Simulation summary

formula & system & theory & remark & phonon thermal conductivity at 300 K and a defect density of 1 × 10²¹ cm⁻³ [W m⁻¹ K⁻¹] \\
\hline
4H-SiC & Sn_C defect, 4H polytype, hexagonal (h) C site, neutral, averaged over directions & HSE06 (partly with r2SCAN force constants) + T-matrix and Boltzmann transport & the same calculation in r2SCAN missed its lab check; rough, as it's largely extrapolated to long waves; from a small supercell, whose images affect the defect strongly & 47.9 \\